DFT results

third transition state in the aqueous cleavage of the Si-Si bond of Si(SiH3)2(OH)-SiH3 (a cluster model of silicon) by HF2⁻, 2 further explicit waters, etchant at 1 mol/L, associative path; at this point: H transfer
functional: B3LYP-D4/C-PCM
Si-Si distance (bond to the leaving group): 4.039 Å
magnitude of the imaginary frequency: 746 cm-1

the first intermediate in the aqueous cleavage of the Si-Si bond of Si(SiH3)F2-SiH3 (a cluster model of silicon) by HF2⁻, 3 further explicit waters, etchant at 1 mol/L, associative path; at this point: adduct
functional: B3LYP-D4/C-PCM
Si-Si distance (bond to the leaving group): 2.354 Å

the second transition state in the aqueous oxidation of the Si-Si bond of SiH2(OH)-SiH2BH3⁻ (a cluster model of boron-doped silicon) by HO2⁻, 3 further explicit waters, etchant at 1 mol/L, multistep oxidation; at this point: Si-O forms, Si-Si breaks, O-O breaks and H transfer
functional: B3LYP-D4/C-PCM
remark: continuum solvation is poor at so high a charge
Si-Si distance (bond to the leaving group): 2.443 Å
magnitude of the imaginary frequency: 504 cm-1

second transition state in the aqueous oxidation of the Si-Si bond of SiH(SiH3)F-SiH3 (a cluster model of silicon) by HO2⁻, 3 further explicit waters, etchant at 1 mol/L, multistep oxidation; at this point: Si-O forms and Si-O breaks
functional: B3LYP-D4/C-PCM
Si-Si distance (bond to the leaving group): 2.355 Å
magnitude of the imaginary frequency: 62 cm-1